## amorphous SiO₂ with 4.1×10¹⁴ OH/cm², reaction O-H* + SiMe3(OMe) → O-SiMe3* + MeOH (SiMe3(OMe) = methoxytrimethylsilane), 1.45 nm² supercell, gas pressure 10 Pa
transition-state theory on r2SCAN+rVV10 results
remark: not checked against measurements; one patch of a glass that a learned potential made; the slab has a lower form
activation energy from the local Arrhenius slope for gaseous product desorption at 250 °C: 0.36 eV
log10 of the attempt frequency for desorption of the volatile product in s⁻¹ at 250 °C: 15.8
log10 of the desorption rate constant of the gaseous product in s⁻¹ at 250 °C: 12.3

## β-Si₃N₄(0001) surface terminated with 6.0 OH nm⁻² and 6.0 NH nm⁻², reaction O-H* + MoO2(acac)2 → O-MoO2(acac)* + Hacac (MoO2(acac)2 = bis(acetylacetonato)dioxomolybdenum), 1.50 nm² supercell, gas pressure 10 Pa
transition-state theory on optB88-vdW//r2SCAN+rVV10 results
remark: not checked against measurements; the slab has a lower form
activation energy from the local Arrhenius slope for gaseous product desorption at 250 °C: 0.67 eV
log10 of the desorption rate constant of the gaseous product in s⁻¹ at 250 °C: 11.0